## fluorinated w-ZnO(0001) slab (bridging F: 5.6 nm⁻²) with 1.8 HF nm⁻² adsorbed, surface unit cell of 1.08 nm²
r2SCAN+rVV10 results
remark: a rebuilt layer, which a real surface needn't reach; from a provisional projection; the polar slab has an unscreened field
initial mean ICOHP of the O–Zn back bonds that survive modification, for surface O that ends up lifted and bonded to 1 added H: -2.05 eV
average ICOHP(O–Zn) after modification over the back bonds that remain intact for a lifted surface O bound to 1 added H: -1.72 eV